* tetragonal Sb4GaNAs4 (I-4): DFT (PBEsol) DOS within ~0.2 eV of E_F 0.223 states/eV per atom, Hill shear modulus 12.75 GPa, VRH-averaged elastic modulus E 35.15 GPa, single-crystal elastic constant C11 61.59 GPa, single-crystal elastic constant C12 31.36 GPa, single-crystal elastic constant C13 42.35 GPa
* tetragonal MgScHf2N (P4/mmm): HSE06 hybrid DFT DOS within ~0.2 eV of E_F 0.376 states/eV per atom
* rhombohedral SrAgNiZn (R3m): DFT (PBEsol) DOS within ~0.2 eV of E_F 0.531 states/eV per atom, ⟨v_F⟩ 4.965 10⁵ m/s, Hill shear modulus 18.86 GPa, VRH-averaged elastic modulus E 50.94 GPa, single-crystal elastic constant C11 121.1 GPa, single-crystal elastic constant C12 78.37 GPa
* hexagonal V4SnN2Se (P-6m2): DFT (PBEsol) DOS within ~0.2 eV of E_F 0.927 states/eV per atom, degree of spin polarisation around E_F 10.03 %, Hill shear modulus 49.15 GPa, VRH-averaged elastic modulus E 133.7 GPa, single-crystal elastic constant C11 198.3 GPa, single-crystal elastic constant C12 143.9 GPa
* Sn2PbSi (P-6m2), -3% uniaxial strain along [0001], other dimensions held: DFT (PBEsol) (remark: doubtful) DOS within ~0.2 eV of E_F 0.204 states/eV per atom
* LaYGe2 (Amm2): DFT (PBEsol) DOS within ~0.2 eV of E_F 0.696 states/eV per atom, ⟨v_F⟩ 3.390 10⁵ m/s, Hill shear modulus 46.33 GPa, VRH-averaged elastic modulus E 115.8 GPa, ħω_p (directional average) 3.207 eV, ρ × λ (directional average) 19.37 10⁻¹⁶ Ω m²
* rhombohedral Ti3N2 (R3m), lattice parameters set to Hf3N2 values: r2SCAN meta-GGA DOS within ~0.2 eV of E_F 0.751 states/eV per atom, ħω_p (directional average) 2.344 eV, ρ × λ (directional average) 19.56 10⁻¹⁶ Ω m²
* Ni3InAl2 (P4/mmm): SCAN+rVV10 DOS within ~0.2 eV of E_F 0.346 states/eV per atom
* tetragonal Ti2TaIr (P42/mmc): r2SCAN-L DOS within ~0.2 eV of E_F 1.051 states/eV per atom
* Rb3O4F (I4/mmm): r2SCAN meta-GGA DOS within ~0.2 eV of E_F 1.441 states/eV per atom
* cubic LaZn (Pm-3m): DFT (PBEsol) DOS within ~0.2 eV of E_F 1.013 states/eV per atom, ⟨v_F⟩ 4.253 10⁵ m/s, Hill shear modulus 26.86 GPa, VRH-averaged elastic modulus E 68.99 GPa, single-crystal elastic constant C11 73.63 GPa, single-crystal elastic constant C12 43.11 GPa
* trigonal WMoN2 (P3m1): r2SCAN meta-GGA DOS within ~0.2 eV of E_F 0.639 states/eV per atom, ⟨v_F⟩ 3.738 10⁵ m/s, ħω_p (directional average) 5.149 eV, unscreened plasma energy in the basal plane 4.541 eV, free-carrier plasma energy in the c direction 6.187 eV, ρ × λ (directional average) 9.216 10⁻¹⁶ Ω m²
* trigonal InSnSb (P3m1), lattice parameters set to AuSnSb values: r2SCAN meta-GGA DOS within ~0.2 eV of E_F 0.375 states/eV per atom
* cubic FeIr7 (Fm-3m): DFT (PBEsol) (remark: not the ground state) DOS within ~0.2 eV of E_F 1.047 states/eV per atom, degree of spin polarisation around E_F 29.62 %, Hill shear modulus 220.2 GPa, VRH-averaged elastic modulus E 543.8 GPa, single-crystal elastic constant C11 563.0 GPa, single-crystal elastic constant C12 230.9 GPa
* hexagonal SrPd2In (P63/mmc): HSE06 hybrid DFT DOS within ~0.2 eV of E_F 0.377 states/eV per atom
* tetragonal BaCdIn3 (I-4m2), -2% uniaxial strain parallel to [100]: r2SCAN+SOC DOS within ~0.2 eV of E_F 0.285 states/eV per atom
* hexagonal GaTe (P63/mmc): DFT-LDA DOS within ~0.2 eV of E_F 0.016 states/eV per atom
* tetragonal Al4Si (I4/m): r2SCAN meta-GGA DOS within ~0.2 eV of E_F 0.372 states/eV per atom
* NbRh5 (Cmmm), +1.2% biaxial strain in the (001) plane: MS1 DOS within ~0.2 eV of E_F 0.710 states/eV per atom
* tetragonal FeCo2PdN (P4/mmm), [110]–[001] shear strain: +1.12%: HSE06 hybrid DFT DOS within ~0.2 eV of E_F 0.241 states/eV per atom, degree of spin polarisation around E_F -70.13 %, maximum site-projected spin moment 3.296 μB, ΔE vs. the undeformed cell 0.330 meV atom⁻¹, shearing stress (τ) 0.780 GPa
* monoclinic Mo3CuAl2 (Pm), lattice parameters set to Ti3CuAl2 values: r2SCAN meta-GGA DOS within ~0.2 eV of E_F 0.701 states/eV per atom, ħω_p (directional average) 2.899 eV, ρ × λ (directional average) 17.04 10⁻¹⁶ Ω m²
* Mo4Ir3Pt (Fmm2): rev-vdW-DF2 DOS within ~0.2 eV of E_F 0.578 states/eV per atom
* rhombohedral SrPd (R-3m), lattice parameters set to SrCu values: vdW-DF3-opt2 DOS within ~0.2 eV of E_F 0.672 states/eV per atom, ⟨v_F⟩ 2.635 10⁵ m/s
* orthorhombic FePt3B2 (Fmm2), lattice parameters set to FeNi3B2 values: AM05 DOS within ~0.2 eV of E_F 0.496 states/eV per atom, degree of spin polarisation around E_F 12.62 %, maximum site-projected spin moment 0.333 μB